Simulation summary

## MgYScPt<sub>2</sub> (I-4m2, no. 119), +0.5% biaxial strain in the (001) plane
DFT (PBEsol) results
near-Fermi-level density of states (DOS, window half-width ≈ 0.2 eV): 0.704 states/eV per atom
E(ε) − E(0): 0.441 meV/atom
average in-plane stress (tensile positive): 0.636 GPa

## Mg2AuAg (Fm-3m)
DFT-LDA results
near-Fermi-level density of states (DOS, window half-width ≈ 0.2 eV): 0.261 states/eV per atom
mean magnitude of the group velocity on the Fermi surface: 12.94 10⁵ m/s

## Zn<sub>2</sub>ZrN<sub>2</sub> (P-3m1, no. 164), on the lattice of Mg2ZrN2
hybrid DFT (HSE06) results
near-Fermi-level density of states (DOS, window half-width ≈ 0.2 eV): 0.083 states/eV per atom

## ordered Sn<sub>0.25</sub>Ge<sub>0.75</sub> (R-3m, no. 166), +3% uniaxial strain along [11-20]
DFT (PBEsol) results
near-Fermi-level density of states (DOS, window half-width ≈ 0.2 eV): 0.073 states/eV per atom
E(ε) − E(0): 6.132 meV/atom
uniaxial tensile stress (negative in compression): 2.552 GPa

## B<sub>4</sub>N<sub>2</sub>AsP (Pm, no. 6), at 3 GPa
DFT (PBEsol) results
near-Fermi-level density of states (DOS, window half-width ≈ 0.2 eV): 0.040 states/eV per atom

## HfNbNiSi<sub>3</sub> (Amm2, no. 38)
DFT (r2SCAN) results
near-Fermi-level density of states (DOS, window half-width ≈ 0.2 eV): 0.466 states/eV per atom

## La<sub>2</sub>NiGe<sub>3</sub> (Pmm2, no. 25)
BEEF-vdW results
near-Fermi-level density of states (DOS, window half-width ≈ 0.2 eV): 0.494 states/eV per atom

## Mo2RuNi (Cmmm)
OFR2 results
near-Fermi-level density of states (DOS, window half-width ≈ 0.2 eV): 0.724 states/eV per atom
mean magnitude of the group velocity on the Fermi surface: 4.313 10⁵ m/s
energy per atom referenced to the P4/mmm structure: 52.47 meV/atom

## In<sub>4</sub>AlNSb<sub>4</sub> (R3m, no. 160)
optB88-vdW results
near-Fermi-level density of states (DOS, window half-width ≈ 0.2 eV): 0.171 states/eV per atom

## ordered ScSe<sub>0.5</sub>S<sub>0.5</sub> (R-3m, no. 166)
DFT (r2SCAN) results
near-Fermi-level density of states (DOS, window half-width ≈ 0.2 eV): 0.491 states/eV per atom
mean magnitude of the group velocity on the Fermi surface: 4.111 10⁵ m/s
direction-averaged Drude plasma frequency: 3.821 eV
in-plane Drude plasma frequency: 4.333 eV
bare c-axis plasma frequency ω<sub>p</sub>,c: 2.501 eV
ρ × λ (directional average): 17.64 10⁻¹⁶ Ω m²

## Mo (Fddd, no. 70)
rev-vdW-DF2 results
near-Fermi-level density of states (DOS, window half-width ≈ 0.2 eV): 0.753 states/eV per atom
mean magnitude of the group velocity on the Fermi surface: 5.073 10⁵ m/s

## TaCrC (P3m1, no. 156)
DFT (PBEsol) results
near-Fermi-level density of states (DOS, window half-width ≈ 0.2 eV): 0.433 states/eV per atom
mean magnitude of the group velocity on the Fermi surface: 3.951 10⁵ m/s
G<sub>H</sub>: 145.5 GPa
Young's modulus E in the Hill approximation: 367.5 GPa
stiffness matrix element C11: 503.4 GPa
stiffness matrix element C12: 133.1 GPa

## Sn<sub>2</sub>Si<sub>3</sub>C<sub>3</sub> (Pm, no. 6), +1% biaxial strain in the (100) plane, other dimensions held
optB88-vdW results
near-Fermi-level density of states (DOS, window half-width ≈ 0.2 eV): 0.190 states/eV per atom

## ordered W<sub>0.5</sub>Mo<sub>0.5</sub>SiC<sub>2</sub> (P3m1, no. 156), +1% uniaxial strain along [0001]
SCAN results
near-Fermi-level density of states (DOS, window half-width ≈ 0.2 eV): 0.387 states/eV per atom

## YTi<sub>2</sub>Mn<sub>3</sub> (P4/mmm, no. 123)
DFT (r2SCAN) results
remark: doubtful
near-Fermi-level density of states (DOS, window half-width ≈ 0.2 eV): 1.052 states/eV per atom
spin polarization P close to the Fermi level: -40.52 %
highest spin moment of any atom: 3.626 Bohr magnetons

## HfNb<sub>3</sub>C<sub>2</sub>N<sub>2</sub> (P3m1, no. 156)
DFT-LDA results
near-Fermi-level density of states (DOS, window half-width ≈ 0.2 eV): 0.434 states/eV per atom